DFT results

According to HSEsol, ZnMoN2 (P63/mmc) has a calculated VBM–CBM gap of 0.94 eV.
At the DFT (LDA) level, TaAu3 (I4/mmm) shows an average volume per atom of 16.7 Å³/atom.
At the mBEEF level, Zr2VWCo2Si4 (C222, orthorhombic) shows a net magnetic moment μ of 0.48 Bohr magnetons per atom.
According to DFT-r2SCAN, GeSi5 (P3m1) (at 1 GPa) has an average volume per atom of 20.3 Å³/atom.